Computed values

| Formula | Space group | System | Theory | Remark | Result |
|---|---|---|---|---|---|
| 4H-silicon carbide | #186 | aluminum-chlorine pair (Al_{Si}–Cl_{C}), 4H polytype, charge +1, spin 1/2, on the hexagonal site of C and the hexagonal site of Si, about Cs symmetry, nucleus: C with 4 Si at 1.83 to 1.91 Å, 1.83 Å from the atom with the most spin | r2SCAN on HSE06 geometries | in a test radical the isotropic part was over 25% off the all-electron value | ¹³C isotropic hyperfine parameter a_iso 30.8 MHz; dipolar ¹³C hyperfine coupling constant T (A∥ = a_iso + 2T) 1.51 MHz |
| diamond (carbon) | - | mercury on a lattice site (Hg_{C}), charge 0, spin 1, about C2v symmetry, nucleus: C with 4 C at 1.53 to 1.58 Å, 3.8 Å from the atom with the most spin, mean of 2 alike | PBEsol on HSE06 geometries | - | ¹³C isotropic hyperfine parameter a_iso 5.79 MHz; dipolar ¹³C hyperfine coupling constant T (A∥ = a_iso + 2T) 0.54 MHz; net unpaired spin inside the atomic Voronoi polyhedron 0.010 electrons |